EuI6Pb2 (R-3m) | r2SCAN+rVV10 | second-order elastic constant C11: 27.1 GPa | second-order elastic constant C12: 9.2 GPa | second-order elastic constant C13: 8.9 GPa | second-order elastic constant C33: 18.5 GPa | second-order elastic constant C44: 6.1 GPa | second-order elastic constant C14: -2.2 GPa
Cs3LaS6Sm2 (C2/m) | r2SCAN+rVV10 | CBM effective mass: 0.53 m_0
HfO6ScV2 (P1) | r2SCAN+U | formation energy relative to the convex hull: 36 meV/atom | ρ: 6.20 g/cm³ | ΔHf (incl. SOC): -3.178 eV atom⁻¹
Be2GeO4 (R-3) | HSE | computed Eg (direct): 6.22 eV | computed band gap in the presence of spin-orbit coupling: 6.22 eV